Computed values

1. Ni$_{2}$YGeSb [I4mm]: HSE06 hybrid DFT average volume per atom 17.5 Å3/atom
2. PdLaMgSi$_{2}$ [F222]: vdW-DF3-opt2 average volume per atom 19.2 Å3/atom
3. ZrAl7 [Fm-3m]: HSEsol wavenumber of the lowest-lying optical phonon at the Brillouin zone centre (negative if imaginary) 82.45 1/cm
4. zinc-blende beryllium sulfide, (110)-plane biaxial strain: -1%: sX-LDA wavenumber of the lowest-lying optical phonon at the Brillouin zone centre (negative if imaginary) 600.3 1/cm